DD-r2SCAN gives a pair made of a C substitutional on O and a F substitutional on O in HfO4Zr (space group No. 7) (chemically ordered alloy, most stable configuration at every charge state) (remark: its two charges lie on unlike sites or axes; not checked against measurements) a (+/−) charge transition level above the VBM of 3.22 eV, a pressure coefficient of ε(+1/-1) − E_V of 0 meV/GPa and a pressure dependence of the (+1/-1) level depth below E_C, d(E_C − E_T)/dP of 13 meV/GPa.
DFT-PBEsol predicts that the band of the skeletal bend at Hf bonded to seven O (mixed with the Hf-O stretch of O bonded to C and Hf; antisymmetric Hf-O stretch of O bonded to C and two Hf; one mode per cell) at the reacting site after the step O-H* + Hf(OMe)4 → O-Hf(OMe)3* + MeOH on hydroxylated monoclinic HfO2(-111), with 2.3 terminal OH and 2.3 bridging OH per nm² (1.3 nm² cell) (remark: such values missed their lab check in r2SCAN+rVV10; the product may have lower forms; less sure, as it couples to atoms that were held) has a harmonic frequency ω of 457 cm⁻¹.
r2SCAN ΔSCF on r2SCAN+rVV10 geometries gives a Ge atom (in Cl2Ge; bonded to 2 Cl, and to Si of the surface) of reacted GeCl4 (split into Cl2Ge (on Si) and 2 × Cl (on Si)) on clean (100) surface of silicon with p(2×2) ordering of buckled dimers (coverage = 0.85/nm2) (remark: not checked against measurements; a 3p hole stands in for the 3d one; other products may be lower; less sure, as electrons probably drifted into a level that the hole pulls down) a ΔBE(Ge 3d5/2) vs. gas-phase GeCl4 (reference Ge bonded to 4 Cl) of -3.72 eV and a core-hole screening part of the Ge 3d5/2 CLS relative to Ge coordinated to 4 Cl in an isolated GeCl4 molecule of -2.39 eV.
r2SCAN ΔSCF on r2SCAN+rVV10 geometries predicts that an F atom (bonded to Al of the surface; accepting 2 H bonds from N) of reacted HF (split into F (on Al) and H (on N)) on AlN(0001), with NH2 on three in four of the top Al atoms and NH3 on the rest (coverage 1.00 per nm²) (remark: its lab check passed, but had no case like this; the slab has an unscreened polarization field; the slab's own field lowers the top's lines by roughly 0.55 eV against the substrate's; other products may be lower) has a F 1s binding energy (referenced to the vacuum level of the adsorbate-free surface, calibrated to one measured line) of 688.94 eV.
ωB97M-V//ωB97X-D3(BJ) gives gaseous SiCl3(OAc) (name: (acetato)trichlorosilane) a C 2p contribution to the orbital occupied by the extra electron at the optimized anion geometry of 50 %, an O 2p contribution to the orbital occupied by the extra electron at the optimized anion geometry of 25 %, a C 2s contribution to the orbital occupied by the extra electron at the optimized anion geometry of 7 %, a H 1s contribution to the orbital occupied by the extra electron at the optimized anion geometry of 6 %, a residual weight of the relaxed anion's extra-electron orbital after projecting out the occupied free-atom shells of 4 % and a r_rms (added-electron orbital, anion at its optimized geometry) of 1.6 Å.
RPBE on rescaled rev-vdW-DF2 geometries gives W in place of one Si atom in the top plane of the Ru/Si-terminated CsCl-type RuSi(110) surface (remark: the same calculation in rev-vdW-DF2 missed its lab check on pure metals) a W_Si defect formation energy with chemical potentials from solid W and solid Si of 2.00 eV and a segregation energy E_seg with respect to the same type of site at a depth of 4.2 Å (negative if this site is favoured) of -0.08 eV.
scalar-relativistic r2SCAN gives a pair of neutral Sc and Cs atoms in vacuum (lowest electronic state found, unrestricted calculation) a ⟨S²⟩ value at R = 0.25 Å of 2.01, a ⟨S²⟩ value at R = 0.3 Å of 2.11, a ⟨S²⟩ value at R = 0.35 Å of 1.79, a ⟨S²⟩ value at R = 0.4 Å of 2.01, a ⟨S²⟩ value at R = 0.45 Å of 2.01 and a ⟨S²⟩ value at R = 0.5 Å of 2.01.
DFT-r2SCAN predicts that an In atom (bonded to 5 O; to 6 O without the defect; 3.50 Å from the defect) at an O vacancy (charge 0; the missing O was bonded to 2 In and 2 Zn; nearest metals Zn at 1.7 Å, In at 1.8 Å, In at 2.5 Å, Zn at 2.6 Å and Zn at 3.5 Å) in amorphous multicomponent oxide with In, Ga and Zn cations in a mole ratio of 1:1:2 (remark: such values missed their lab check, which had only other elements; a learned potential made the glass) has a ¹¹⁵In nuclear quadrupole coupling constant (C_Q) of 195 MHz and an electric field gradient asymmetry parameter of 0.61.
CCSD(T)//ωB97X-D3(BJ) gives the gas-phase dissociation AlH2(SMe) → AlH(SMe) + H (remark: not checked against measurements) a BDE(0 K) of 3.58 eV.
r2SCAN+rVV10//rev-vdW-DF2 gives the surface reaction cyclo[CCCH2CH2CCCH2CH](ads) → cyclo[CCCH2CHCCCHCH2](ads) + H(ads) on Rh(211) (remark: not checked against measurements; the slab's lower magnetic state isn't used) an energy change of the surface reaction, each species adsorbed on its own of -0.11 eV.
RPBE//rev-vdW-DF2 predicts that SiH2Cl2 adsorbed on the Cl-precovered Si-terminated C54-TiSi2(111) surface (10.3 Cl/nm²) (1.36 nm² surface supercell) (remark: the same calculation in rev-vdW-DF2 missed its lab check on clean surfaces; the surface itself rearranges; the layer rearranges into a lower form than its reference; an adsorbed state may be short-lived; the layer has a lower arrangement that the search missed; may include a further rebuilding of the surface) has a surface binding energy of the adsorbate, E_b (negative if bound) of 0.17 eV.
binary-encounter-Bethe (BEB) theory on Hartree-Fock orbitals with an ωB97M-V threshold gives gaseous Ga(OH)3 (name: trihydroxogallium) (remark: not checked against measurements) a total electron impact ionisation cross-section at 100 eV of 7.93 Å², a total electron impact ionisation cross-section at 200 eV of 7.01 Å², a total electron impact ionisation cross-section at 500 eV of 4.59 Å² and a total electron impact ionisation cross-section at 1000 eV of 2.94 Å².
B3LYP-D4/C-PCM predicts that the first intermediate in the aqueous cleavage of the Sn-O bond of Sn(OH)3-OSn(OH)2CH3 (a cluster model of a tin-oxo resist) by H2O2 (keeping its O-O bond) (3 further explicit waters, etchant at 1 mol/L, a path on which the metal first binds the new group; at this point: with the bond whole and a new group other than water on the metal) has a tin–oxygen separation along the bond to the leaving group of 2.184 Å.
rev-vdW-DF2 gives Mo(CH3C(O)CC(CH3)O) on the Mo(110) surface a shortest adsorbate-surface Mo-Mo bond length of 2.36 Å, a nearest surface Mo distance from adsorbate C of 2.23 Å, a nearest surface Mo distance from adsorbate O of 2.11 Å, a length of the longest C-C bond within the adsorbed species of 1.51 Å, a Mo–O bond distance in the adsorbate of 2.02 Å and a longest C–O bond in the adsorbed species of 1.41 Å.
optB86b-vdW on r2SCAN geometries gives vacancy-mediated migration of Ru in Al3Sc (space group No. 221) (replacing aluminum, with an aluminum-site vacancy as its partner) (remark: not checked against measurements) an impurity–vacancy binding energy (positive if attractive) of -0.05 eV.
CCSD(T)//ωB97X-D3(BJ) predicts that TaCl5 + HN(CH3)2 → Ta(N(CH3)2)Cl4 + HCl (protonolysis, gas phase) (remark: the same calculation in ωB97M-V missed its lab check on transition metals' reaction enthalpies) has a H(products) − H(reactants) at 298 K of -6.4 kJ/mol.
LAK on r2SCAN geometries gives an O atom (neighbours Ga at 1.94 Å (which has 5 O), In at 2.20 Å (5 O), In at 2.23 Å (6 O); H at 1.81 Å; 1.81 Å from the defect) with the most spin in its sphere at an O vacancy holding two H (charge +1; as two H on metals; the missing O was bonded to 1 In and 2 Ga; nearest metals Ga at 1.8 Å, In at 2.4 Å, In at 3.1 Å, Ga at 3.3 Å and Ga at 3.4 Å) in amorphous In-Ga oxide (In:Ga = 1:2) (remark: a learned potential made the glass; this form is never the stable one in HSE06) a ¹⁷O a_iso of -125 MHz, a ¹⁷O hyperfine coupling A_xx (smallest-magnitude principal value) of -59.0 MHz, a principal value of A(¹⁷O) with the second-largest magnitude of -61.0 MHz and a principal ¹⁷O hyperfine coupling constant of largest magnitude of -255 MHz.
r2SCAN+rVV10 predicts that wurtzite GaN with In on 16.7% of the cation sites ((0001) film at +2% biaxial strain, one quasi-random Ga40In8N48 cell, single domain) (remark: this method missed its lab check) has a d33,eff of a clamped film along the film normal of 3.57 pm/V.
r2SCAN+rVV10 predicts that pseudomorphic Ta on TiN(111) with a full monolayer of O on the next N sites (2 monolayers) (remark: an idealized termination) has a WF of 4.88 eV, a nearest-neighbour distance between first-layer atoms and substrate O atoms of 2.26 Å, an average Bader charge of the first-layer atoms of 0.68 e, an unsigned Hirshfeld spin moment per atom in the outermost layer of 0.00 μ_B and a top-layer ε_d relative to E_F of 1.14 eV.
r2SCAN+rVV10 predicts that the reaction Si-N + HF → Si-F + H-N of one molecule with one Si-N bond in amorphous SiBCN containing 8 atomic percent hydrogen (modeled as Si28B24N54C8H10) (at one 1.8 Å bond picked for a low transition state, with the attacked Si bonded to 3 N and 1 C, and the leaving N to 3 Si at angles of 100° and 107° to the bond, before the molecule comes) (remark: the glass is a bond-switching model) has a net charge on the attacked Si by Bader partitioning of 2.99 e and a QTAIM charge of the leaving N atom of -2.25 e.
rev-vdW-DF2 predicts that the reaction cyclo[CH2CH2CH2CHCHCH]* → chd* + H* on Si-terminated tetragonal WSi2(112) (chd: 1,3-cyclohexadiene) (remark: this method missed its lab check; the barrier may be too low, as DFT didn't follow the whole path) has an activation barrier relative to the adsorbed reactant of 0.80 eV.
HSE06 on r2SCAN geometries predicts that a Ga atom (bonded to 5 O at 1.82 to 2.04 Å) in amorphous-phase InGaZnO4 (sample 5, generated by quenching, no defect introduced) (remark: such values missed their lab check; a learned potential made the glass; the sign means little, as η is near 1) has a quadrupole interaction constant C_Q of the ⁷¹Ga nucleus of -9.3 MHz.
LDA on r2SCAN+rVV10 geometries gives substitutional yttrium at the Hf site in the 180° polarization domain wall lying on (110) in Pca2_1 HfO2 (with the tetragonal pattern reversed and the polar layers in register, charge -1, defect at (0, 0, 0) of the non-polar parent's cell, one defect per 73 Å² of wall, wall moving with oxygen crossing the cation plane) (remark: not checked against measurements; depends on the cell's width) a clean-wall barrier for an equal wall area of 0.271 eV.
DFT-r2SCAN gives layered hexagonal phase of AlN with an erbium cation fraction of 4.17%, constrained to stay flat (cell and ions relaxed to zero stress, single Al46Er2N48 SQS cell) (remark: not checked against measurements) an energy relative to the wurtzite phase of 229.9 meV per formula unit.